cubic gallium arsenide, selenium–carbon defect pair (Se_As–C_As), charge 0, atom: C with 4 Ga at 2.02 to 2.06 Å, part of the defect | HSE06 ΔSCF on r²SCAN geometries (remark: such values missed their lab check; one k-point can split like atoms by about 0.3 eV) | C 1s BE shift referenced to the carbon-on-arsenic defect with charge -1: 0.30 eV